DFT results

PbMgZnSe3 (space group P3m1) | PBEsol | formation energy: -0.67 eV per atom
Gd₃S₂F₄ (space group No. 139), uniaxial [001] strain of +3%, laterally clamped | r2SCAN | spin polarisation in the vicinity of the Fermi level: -93.40 % | largest atomic spin magnetic moment: 6.689 μB
Mo₆Al₇ (space group No. 166), ε_[0001] = -2%, uniaxial | r2SCAN | lattice parameter a: 5.048 Å | c-axis lattice parameter: 25.89 Å | ρ: 6.667 g/cc | average nearest-neighbor distance ⟨d_NN⟩: 2.528 Å | smallest first-neighbour distance of molybdenum: 2.446 Å | maximum first-shell bond length around molybdenum: 3.163 Å
Ti₃Rh₂Cu₂Al (space group No. 25) | r2SCAN | electronic DOS in a window of about ±0.2 eV centered on the Fermi energy: 0.786 states/eV per atom
diiron boride (space group No. 140), under biaxial strain of +2.4% in the (001) plane | PBEsol+DMFT | computed bandgap energy: 0.00 eV; vs measured: unstrained Fe2B (I4/mcm): band gap 0 eV (a metal, no gap)
KDyTe2 (space group R-3m) | LDA | computed bandgap energy: 0.00 eV
ordered ScAs₀.₅Sb₀.₅ (space group No. 166), under biaxial strain of -0.75% in the (101̄0) plane | SCAN | electronic DOS in a window of about ±0.2 eV centered on the Fermi energy: 0.159 states/eV per atom | Fermi-surface average of v_F: 6.792 10⁵ m/s
CrV₂CN₂ (space group No. 69), under biaxial strain of -1% in the (001) plane | r2SCAN (remark: doubtful) | atomic volume: 8.7 Å³/atom
Pt₇Cu (space group No. 225), ε_[111] = -2%, uniaxial | HSE06 | computed bandgap energy: 0.00 eV
HgSiSe (space group No. 156) | HSE06 | computed bandgap energy: 0.00 eV
RbAuC₂ (space group No. 123) | rSCAN | atomic volume: 26.3 Å³/atom
In4Al2NAs5 (space group P3m1), at 3 GPa | PET-OMat-S (machine-learned potential) | atomic volume: 24.0 Å³/atom
chalcopyrite CuBSe₂, under biaxial strain of -0.5% in the (100) plane | HSE06 | computed E_g^dir: 2.377 eV | optical transition energy (median): 6.320 eV | E_strained − E_unstrained: 0.438 meV atom⁻¹ | mean biaxial stress (tension positive): -0.748 GPa
Hf₂Ni₂Zn₃ (space group No. 12) | vdW-DF-cx | electronic DOS in a window of about ±0.2 eV centered on the Fermi energy: 0.555 states/eV per atom
La4Tl2O (space group I4/mmm) | r2SCAN | atomic volume: 30.1 Å³/atom
Mn₃NbZn₈ (space group No. 156) | r2SCAN | atomic volume: 14.6 Å³/atom
CsHI₂ (space group No. 140), ε_[100] = -0.5%, uniaxial | PBEsol | atomic volume: 40.5 Å³/atom
ordered Sn₀.₄Ge₀.₆Se (space group No. 71), under biaxial strain of +1.5% in the (001) plane | r2SCAN | maximum first-shell bond length around germanium: 2.942 Å | out-of-plane strain ε_⊥ for the (001) orientation: -0.910 %
Fe₂InSe₂ (space group No. 139) | HSE06 | largest atomic spin magnetic moment: 3.163 μB
Co₅PdNi₂ (space group No. 160) | EAM (force field) | single-crystal elastic constant C44: 54.39 GPa | ν (Hill average): 0.342 | v_L (polycrystal): 5.269 km s⁻¹ | aggregate shear-wave velocity V_S: 2.580 km s⁻¹ | Debye temperature Θ_D from the average sound velocity: 380.2 K
6H hexagonal perovskite Ba₃SrTa₂O₉, P = 9 GPa | HSE06 | computed bandgap energy: 5.67 eV
MgZn₂ (space group No. 15) | r2SCAN | lattice parameter a: 8.490 Å | lattice constant b: 4.740 Å | c-axis lattice parameter: 5.765 Å | ρ: 5.279 g/cc | average nearest-neighbor distance ⟨d_NN⟩: 2.723 Å | angle between the a and c axes of the conventional cell: 122.7 °; vs measured: MgZn2 (η', distorted Ni2In (B8_2) type, P21/m): density 4.34 g/cm³ (density from lattice constants, precipitate in Al-Zn-Mg alloy, electron diffraction)
Sn₂BAs (space group No. 63) | PBEsol | electronic DOS in a window of about ±0.2 eV centered on the Fermi energy: 0.436 states/eV per atom
CaCuAsF (space group No. 129), ε_[100] = +1%, uniaxial | r2SCAN+D3(BJ) | atomic volume: 16.0 Å³/atom
Y₂NbVO₈ (space group No. 119), under biaxial strain of +0.5% in the (110) plane | PET-OMAD-S (machine-learned potential) | E_strained − E_unstrained: 0.370 meV atom⁻¹ | mean biaxial stress (tension positive): 0.864 GPa
YBiO₄ (space group No. 141) | r2SCAN (remark: doubtful: the cell is unstable against strain in DFT) | single-crystal elastic constant C11: 194.9 GPa | single-crystal elastic constant C12: 51.68 GPa | single-crystal elastic constant C13: 87.71 GPa | single-crystal elastic constant C33: 277.2 GPa | single-crystal elastic constant C44: 47.67 GPa
Li2Ta2Se3S (space group P3m1) | r2SCAN (remark: without LO-TO splitting) | top zone-centre optical mode: 425 1/cm
α-O (space group C2/m), at 3 GPa | r2SCAN+D3(BJ) | total magnetic moment per atom: 1.00 μ_B/atom
RuRh2In3 (space group I4/mmm) | TM | electronic DOS in a window of about ±0.4 eV centered on the Fermi energy: 0.327 states/eV per atom
SrPb₄O₅ (space group No. 12) | HSE06 | computed bandgap energy: 1.24 eV
Zr₅Ni₂Au (space group No. 115) | PBEsol | atomic volume: 18.1 Å³/atom
Fe₃Au₅CoNi (space group No. 6) | WC | total magnetic moment per atom: 1.13 μ_B/atom